DFT results

anatase TiO2 with 2 Y for Ti and 1 W for Ti in 16 formula units, lowest arrangement found, stress-free, space group P1 by HSE06 on r2SCAN+rVV10 geometries (remark: not checked against measurements) => calculated band gap 3.66 eV
Sr-Hf codoped zincblende AlN with 12.5% and 12.5% of the cations replaced, respectively, stress-free, one quasi-random Al36Sr6Hf6N48 cell by HSE06 on r2SCAN+rVV10 geometries (remark: this method missed its lab check) => calculated band gap (counting any defect levels) 2.68 eV
gallium-doped wurtzite Zn0.67Mg0.33O (8.33% of the cation sites) with 4.17% compensating cation vacancies, stress-free, one quasi-random Zn26Mg16Ga4O48 cell by HSE06 on r2SCAN+rVV10 geometries (remark: this method missed its lab check) => calculated band gap (counting any defect levels) 2.76 eV
monolayer GaInSe2Te in the α-In2Se3 structure (bottom to top: Se-Ga-Te-In-Se), the polar form is the one with its fourfold metal below, in the reversed form with its fourfold metal above, on the polar form's lattice by LDA (remark: not checked against measurements) => calculated band gap 0.14 eV
bilayer of ZrSSe (S-Zr-Se from the bottom) on ZrSSe (Se-Zr-S from the bottom) in AcB CbA stacking, sites lettered from the bottom, anions in capitals by optB86b-vdW (remark: not checked against measurements) => calculated band gap 0.45 eV
wurtzite ZnO with Co on 16.7% of the cation sites, stress-free, one quasi-random Zn40Co8O48 cell, lowest unconstrained path found for polarization reversal in 48 formula units by HSE06 on r2SCAN+rVV10 geometries (remark: a structure has almost no gap, so the k-mesh may be too coarse) => calculated band gap (at the transition state) 1.89 eV
an antiparallel bilayer of GaSe-type AlSe on ZrS2 in AbC AccA stacking, sites lettered from the bottom, anions in capitals, strained to a common lattice by optB86b-vdW (remark: not checked against measurements) => calculated band gap 0.69 eV
polar orthorhombic (Pca21) HfO2 with Er on 6.25% of the cation sites and compensating vacancies on 1.56% of the O sites, (111) film at -2% biaxial strain, one quasi-random Hf30Er2O63 cell, uniform polarization reversal with oxygen crossing the cation planes, through Pbcm by HSE06 on r2SCAN+rVV10 geometries (remark: 4f levels left out) => calculated band gap (at the transition state) 4.74 eV
polar orthorhombic (Pca21) ZrO2 with Sc on 3.12% of the cation sites and Cl on 1.56% of the anion sites, stress-free, one quasi-random Zr31ScO63Cl cell, uniform polarization reversal through the tetragonal structure by HSE06 on r2SCAN+rVV10 geometries => calculated band gap (at the transition state) 5.55 eV
layered hexagonal (held flat) AlN with Ca on 12.5% of the cation sites and Sn on 12.5% of the cation sites, stress-free, one quasi-random Al36Ca6Sn6N48 cell by LDA (remark: the same calculation in HSE06 missed its lab check) => calculated band gap (counting any defect levels) 1.23 eV
Ti-doped orthorhombic Pbcn Hf0.5Zr0.5O2 with 12.5% of cation sites doped, clamped to the polar phase's (111) plane at +2% biaxial strain, in its own lowest orientation, one quasi-random Hf14Zr14Ti4O64 cell by HSE06 on r2SCAN+rVV10 geometries (remark: not checked against measurements) => calculated band gap (counting any defect levels) 5.00 eV
polar orthorhombic ZrO2 (space group 29) with cation-site Mg at 6.25% and compensating O vacancies on 3.12% of the O sublattice, (111) film at 0% biaxial strain, one quasi-random Zr30Mg2O62 cell, uniform polarization reversal with oxygen crossing the cation planes, through Pbcm by HSE06 on r2SCAN+rVV10 geometries => calculated band gap (at the transition state) 4.61 eV
bilayer of PtSSe (Se-Pt-S from the bottom) on H-MoTe2 in AbA CaB stacking, sites lettered from the bottom, anions in capitals, strained to a common lattice by r2SCAN+rVV10 (remark: not checked against measurements) => calculated band gap 0.96 eV
wurtzite GaN co-doped with Ca (16.7% of cation sites) and Zr (16.7% of cation sites), (0001) film at +2% biaxial strain, one quasi-random Ga32Ca8Zr8N48 cell by PBEsol (remark: the same calculation in HSE06 missed its lab check) => calculated band gap (counting any defect levels) 1.25 eV
cerium-doped ZrO2 in the polar Pca2_1 phase, Ce on 12.5% of cation sites, clamped to the polar phase's (111) plane at +2% biaxial strain, in its own lowest orientation, one quasi-random Zr28Ce4O64 cell by HSE06 on r2SCAN+rVV10 geometries (remark: not checked against measurements) => calculated band gap (counting any defect levels) 3.75 eV
parallel bilayer of Bi2SeTe2 in AbCaB CaBcA stacking, sites lettered from the bottom, anions in capitals by HSE06 on r2SCAN+rVV10 geometries (remark: not checked against measurements) => calculated band gap 1.01 eV
an antiparallel bilayer of MgCl2 on SnS2 in AbC AcB stacking, sites lettered from the bottom, anions in capitals, strained to a common lattice by HSE06 on r2SCAN+rVV10 geometries (remark: not checked against measurements) => calculated band gap 2.46 eV
tetragonal (P42/nmc) Hf0.5Zr0.5O2 with Mg on 6.25% of the cation sites and W on 6.25% of the cation sites, stress-free, one quasi-random Hf14Zr14Mg2W2O64 cell by r2SCAN+rVV10 (remark: not checked against measurements; the tetragonal cell is distorted, and is tetragonal only on average) => calculated band gap (counting any defect levels) 3.32 eV
Be+Hf co-substituted rocksalt AlN (cation-site fractions: 12.5% Be, 12.5% Hf), stress-free, one quasi-random Al36Be6Hf6N48 cell by LDA (remark: the same calculation in HSE06 missed its lab check) => calculated band gap (counting any defect levels) 2.05 eV
Zn-W co-doped Pbcn Hf0.5Zr0.5O2 (6.25 cat.% Zn, 6.25 cat.% W), stress-free, one quasi-random Hf14Zr14Zn2W2O64 cell by HSE06 on r2SCAN+rVV10 geometries (remark: not checked against measurements) => calculated band gap (counting any defect levels) 4.07 eV
B-Lu codoped zincblende AlN with 4.17% and 4.17% of the cations replaced, respectively, stress-free, one quasi-random Al44B2Lu2N48 cell by HSE06 on r2SCAN+rVV10 geometries (remark: this method missed its lab check) => calculated band gap (counting any defect levels) 4.27 eV
monoclinic P21/c Hf0.5Zr0.5O2 with uncompensated V_O on 3.12% of the O sites, clamped to the polar phase's (001) plane at -2% biaxial strain, in its own lowest orientation, one quasi-random Hf16Zr16O62 cell by HSE06 on r2SCAN+rVV10 geometries (remark: not checked against measurements) => calculated band gap (counting any defect levels) 1.80 eV
polar orthorhombic ZrO2 (space group 29) with cation-site Be at 3.12% and compensating O vacancies on 1.56% of the O sublattice, (111) film at 0% biaxial strain, one quasi-random Zr31BeO63 cell, uniform polarization reversal with the polar and spacer layers swapping roles by HSE06 on r2SCAN+rVV10 geometries => calculated band gap (at the transition state) 5.56 eV
antipolar o-Hf0.75Zr0.25O2 (Pbca) with Ti substituted at 3.12% of the cation sites, stress-free, one quasi-random Hf23Zr8TiO64 cell by LDA (remark: not checked against measurements) => calculated band gap (counting any defect levels) 3.14 eV
HfO2:Y (Pca2₁, Y on 12.5% of cation sites, 3.12% of O sites vacant for charge balance), dopants filling adjacent (010) cation planes in turn, stress-free, Hf28Y4O62 cell by PBEsol (remark: not checked against measurements) => calculated band gap (counting any defect levels) 3.82 eV
AbA–BcB stacking of bilayer MoSSe with its Se-Mo-S sheets in Se-to-Se contact, under a vertical pressure of 8 GPa, sites lettered from the bottom, anions in capitals by rev-vdW-DF2 with spin-orbit coupling (remark: not checked against measurements) => calculated band gap 0.89 eV
charge-compensated La-doped tetragonal Hf0.25Zr0.75O2 (P42/nmc) with La on 6.25% of cation sites and vacancies on 1.56% of O sites, stress-free, one quasi-random Zr23Hf7La2O63 cell by PBEsol (remark: not checked against measurements) => calculated band gap (counting any defect levels) 3.98 eV
polar orthorhombic HfO2 (space group 29) with cation-site Gd at 6.25% and compensating O vacancies on 1.56% of the O sublattice, clamped to the polar phase's (111) plane at 0% biaxial strain, in its own lowest orientation, one quasi-random Hf30Gd2O63 cell by HSE06 on r2SCAN+rVV10 geometries (remark: not checked against measurements; 4f levels left out) => calculated band gap (counting any defect levels) 4.91 eV
polar orthorhombic ZrO2 (space group 29) with cation-site Sr at 6.25% and compensating O vacancies on 3.12% of the O sublattice, (001) film at 0% biaxial strain, one quasi-random Zr30Sr2O62 cell, lowest unconstrained path found for polarization reversal in 32 formula units by HSE06 on r2SCAN+rVV10 geometries => calculated band gap (at the transition state) 5.17 eV
titanium-doped HfO2 in the polar Pca2_1 phase, Ti on 6.25% of cation sites, (001) film at 0% biaxial strain, one quasi-random Hf30Ti2O64 cell, uniform polarization reversal with oxygen crossing the cation planes, through Pbcm by HSE06 on r2SCAN+rVV10 geometries => calculated band gap (at the transition state) 4.72 eV
strontium-doped Zn0.67Mg0.33O, rocksalt phase, doping level 4.17% of cation sites, stress-free, one quasi-random Zn30Mg16Sr2O48 cell by HSE06 on r2SCAN+rVV10 geometries (remark: this method missed its lab check) => calculated band gap (counting any defect levels) 3.47 eV
planar-constrained hexagonal h-AlN with 12.5% of the cations replaced by Sr and 12.5% by Ti, stress-free, one quasi-random Al36Sr6Ti6N48 cell by PBEsol (remark: the same calculation in HSE06 missed its lab check) => calculated band gap (counting any defect levels) 1.34 eV